We ran HSE06-D3(BJ)//r2SCAN+rVV10 with a CCSD(T) cluster correction on the etch step (*N)3Si(OH) + H2O(g) + H2O(g) → (*N)2Si(OH)2 + *NH + H2O(g) (H2O breaking the Si-N back bond, with a second H2O as the proton's relay) on NH2/NH-terminated β-Si3N4(10-10) (4.5 NH2/nm², 4.5 NH/nm²) (computational cell spanning 1.32 nm² in the surface plane) (remark: r2SCAN+rVV10 missed its lab check on barriers) and found that its E(TS) − E(adsorbed reactants) is 2.94 eV, its TS energy relative to isolated reactants is 1.75 eV and its reverse barrier from the adsorbed products is 1.68 eV.

When a P_In-Cd_In pair in zincblende InP (charge +1, Cs symmetry, local vibrational mode: the 2nd highest of 9 found about its light atoms) is calculated with HSE06 at r2SCAN's lattice (remark: further local modes may be missing), the ω_harm (64-site cell, 1 k-point) is 397 cm⁻¹.

We ran ωB97M-V//ωB97X-D3(BJ) on the gas-phase dissociative electron attachment e⁻ + Cu(Me-amd)2 → Cu(Me-amd)⁻ (rearranged) + Me-amd (Me-amd: N,N'-dimethylacetamidinato) (remark: not checked against measurements) and found that its 0 K thermochemical threshold energy is 1.99 eV.

When the etch step (*Si)SiH3 + *Ge-H → *Si-*Ge + SiH4(g) (SiH4 leaving, with a neighbour's H; once the site has reacted with 2 H2) on (2×1)-reconstructed Si0.5Ge0.5(100) surface with each dimer atom terminated by one hydrogen atom (Si–H = 1.48/1.49/1.49 Å and Si–Si = 2.35 Å at the reacting Si before scission of its 2.35 Å bond, 1.22 nm² supercell) is calculated with RPBE//r2SCAN+rVV10 (remark: r2SCAN+rVV10 missed its lab check on barriers; a lower path may exist; one random arrangement of the alloy), the reaction barrier height is 1.79 eV and the ΔE_overall (maximum of later-state minus earlier-state energy, incl. desorption) is 1.79 eV.

When a reconstructed hydroxylated tetragonal SrTiO3(001), SrO-terminated, with OH bridging two Sr and lattice OH, after replacing 1.7 OH per nm² by Br (simulation cell with a 1.21 nm² cross-section parallel to the surface) is calculated with r2SCAN+rVV10, the broken backbonds per supercell is 0.

When the V_Si defect in zircon (ZrSiO4) (total magnetic moment 2 μB for q = 0 and 1 μB for q = -1) is calculated with DD-r2SCAN (remark: the same atoms are lower as another defect), the charge-state transition level (0/-1) referenced to the VBM is 2.93 eV and the charge-state transition level (0/-1) under the CBM is 4.75 eV.

We ran HSE06 on r2SCAN geometries on a Zn atom (neighbours O at 1.95, 1.96, 2.05, 2.12 and 2.45 Å; nearest metal Zn at 2.87 Å; 5.66 Å from the defect) at an O vacancy holding one H (charge 0; as H on metal; the missing O was bonded to 3 In; nearest metals In at 2.1 Å, In at 2.2 Å, In at 2.8 Å, In at 3.5 Å and Zn at 3.6 Å) in amorphous In-Zn oxide (In:Zn = 1:5) (remark: not checked against measurements; a learned potential made the glass; it may ionize in a larger cell; the isotropic part lacks core polarization; this form is never the stable one in HSE06) and found that its Fermi contact term a_iso for ⁶⁷Zn is 7.5 MHz, its principal ⁶⁷Zn HFCC (smallest in magnitude) is 6.8 MHz, its principal ⁶⁷Zn hyperfine coupling constant of intermediate magnitude is 7.0 MHz and its largest-magnitude ⁶⁷Zn A-tensor principal component is 8.6 MHz.

We ran ωB97M-V/SMD//B3LYP-D4 on the aqueous cleavage of the Si-N bond of Si(NHSiH3)F2-NHSiH3 (a cluster model of silicon nitride) by HF (3 further explicit waters, etchant at 1 mol/L, associative path) (remark: this method missed its lab check) and found that its electronic energy ΔE of the third reaction intermediate (adduct) measured from the separated reactants is -84.5 kJ/mol and its ΔE_el(separated reactants → TS4, Si–N scission) is -52.7 kJ/mol.

We ran harmonic transition-state theory on RPBE//rev-vdW-DF2 on the reaction HCl* → Cl* + H* on Ni(111) (remark: the path may rise further; only an estimate, as no saddle converged) and found that its log10 of the reverse rate constant in s⁻¹ at 300 °C, per site at unit coverages is 3.0 and its common logarithm of the reaction probability per molecule striking the surface from the gas at 300 °C is -2.2.

When an oxygen vacancy close to the interface between amorphous SiO2 and (-201) β-Ga2O3 (at a depth of 3.1 Å in amorphous SiO2 from interface 2, 2-fold coordinated by Si) is calculated with HSE06 (remark: one site in one model; includes a wider rearrangement of the stack; its rebonding leaves an atom further out short of a bond; not converged with the cell's size; this method missed its lab check), the (+2/0) charge transition level above the VBM of β-Ga2O3 is 3.07 eV, the transition level below conduction band of β-Ga2O3 (+2/0) is 1.12 eV, the trap energy E_T − E_V for the +2/0 transition, with respect to the a-SiO2 valence band is 3.52 eV and the separation between the amorphous SiO2 conduction-band edge and the +2/0 trap level, E_C − E_t is 3.95 eV.

We ran HISS on an O vacancy with added N near the interface of amorphous SiO2 on amorphous InGaZnO4 (0.8 Å into the amorphous InGaZnO4 from interface 1) (remark: one site in one model; a lower structure may be missing; includes a wider rearrangement of the stack; an unsure charge correction; not checked against measurements) and found that its ΔE of the passivation reaction with N2 molecules as reference, E_F = midgap of a-InGaZnO4 (ΔE < 0 exothermic) is -0.86 eV and its E_reaction (passivation by NH3, −3/2 H2) at E_F = E_midgap of a-InGaZnO4, negative for exothermic is 0.37 eV.

When a vacant Si site near the boundary between Si2N2O and a Si(001) substrate (0.9 Å into the Si from interface 2, at a site bonded to 1 N + 1 O + 2 Si, Fermi level at the VBM of Si, against Si) is calculated with HISS (remark: one site in one model; the carrier is trapped on other atoms nearby; not checked against measurements), the formation energy, charge state -1 is 4.05 eV.